{"formula": "InS (indium(II) sulfide)", "case": "freestanding sheet", "xc": "revPBE+D3(BJ)", "ionization energy [eV]": 6.38}
{"formula": "GeBi2Te4", "case": "freestanding sheet, strained +3% along both in-plane axes", "xc": "PBE", "remark": "doubtful", "ionization energy [eV]": 4.75}